DFT results

formula, symmetry, case, theory, remark, result
TaC, Fm-3m, Mn on Ta's site, optB86b-vdW on r2SCAN geometries, -, Mn magnetic moment 2.67 μB
cubic Al₃Sc, "Pm-3m, No. 221", "manganese diffusing by the vacancy mechanism, Al-site substitutional–vacancy pair, vacancy also on the Al site", RPBE on r2SCAN geometries, -, "m_Mn, lowest-energy state 3.07 μB"
tetragonal TiAl₃, "I4/mmm, No. 139", manganese-for-titanium substitution (MnTi), PBEsol on r2SCAN geometries, -, Mn magnetic moment 1.97 μB
TiC (titanium monocarbide), Fm-3m, manganese substitutional on carbon, PBEsol on r2SCAN geometries, -, Mn magnetic moment 1.08 μB
tetragonal Mo₂N, "I4₁/amd, No. 141", migration of the manganese interstitial, optB86b-vdW on r2SCAN geometries, -, m_Mn at the TS 0.0 μB
cubic Cu, "Fm-3m, No. 225", "Mn impurity on the (111) surface, vicinal (332) face without reconstruction, 11.7 Å terraces separated by close-packed B ledges (triangular microfacets), one ledge-attached Mn adatom per 7.6 Å of ledge", r2SCAN+rVV10 on rescaled PBEsol geometries, -, Mn magnetic moment 4.3 μB
cubic CdTe, "F-43m, No. 216", "Mn substituting for Cd at the (111) coherent twin boundary, ortho-twin, in the 0 charge state", DFT-r2SCAN, -, magnetic moment of Mn at the site nearest the fault plane 4.56 μB; magnetic moment of the manganese atom at a site remote from the fault plane 4.56 μB
cubic GaAs, "F-43m, No. 216", "Mn_Ga at the ESF on the (111) plane, net charge -1 e", r2SCAN (VASP), -, magnetic moment of Mn at the site nearest the fault plane 4.22 μB; magnetic moment of the manganese atom at a site remote from the fault plane 4.22 μB
cubic NiAl, "Pm-3m, No. 221", "manganese diffusing by the vacancy mechanism, Ni-site substitutional–vacancy pair, vacancy also on the Ni site", PBEsol on r2SCAN geometries, -, m_Mn at the TS 1.65 μB
hexagonal Ru, "P6₃/mmc, No. 194", manganese on the ruthenium sublattice at the γus configuration for (0001) slip by 1/3[1-100], DFT-r2SCAN, this method probably overstates the magnetism, magnetic moment of Mn at the site nearest the fault plane 3.41 μB; magnetic moment of the manganese atom at a site remote from the fault plane 3.09 μB
cubic ZnSe, "F-43m, No. 216", "Mn_Zn at the ISF on the (111) plane, net charge 0 e", DFT-r2SCAN, -, magnetic moment of Mn at the site nearest the fault plane 4.50 μB; magnetic moment of the manganese atom at a site remote from the fault plane 4.49 μB